DFT results

Compound; Symmetry; System; Method; Remark; Result; observed
Al₃RuO₆; R3; -; DFT-r2SCAN; the magnetic order is undecided; "largest atomic magnetic moment 0.64 Bohr magnetons; saturation magnetic polarisation J_s 0.13 T; ferromagnetic stabilization energy relative to the lowest competing magnetic order 0.0 meV per magnetic atom"; -
niobium diboride (NbB₂); P-3m1; (0001) slab; DFT-r2SCAN; -; vacuum work function 6.44 eV; NbB2 (P6/mmm): work function 3.65 eV (thermionic emission)
LaPd₁₁Ag₂₄; Cm; -; DFT-r2SCAN; -; "density ρ 10.63 g/cc; energy relative to the most stable decomposition products 62 meV/atom; cohesive energy 3.37 eV per atom; density of states at the Fermi energy 0.29 per eV per atom"; -
V₂W₂O₁₁; P-1; -; DD-r2SCANH with spin-orbit coupling; -; calculated E_gap 2.74 eV; -
Ga₉Al₇O₂₄; R3; -; DFT-r2SCAN; -; "shear modulus 124 GPa; tensile modulus 317 GPa"; -
ScHf₃Pt₄Ge₄; P-43m; neutral Hf monovacancy (V_Hf); DFT-r2SCAN; -; vacancy-induced change in total magnetic moment 0.00 Bohr magnetons; -
Sr2BiSbO6; P21/c; -; DFT-r2SCAN; -; bulk modulus 135 GPa; -
Li12Mg3Hf2Zr7N18; Cm; (001) surface; DFT-r2SCAN; may be polar; γ_surf 1.02 J m-2; -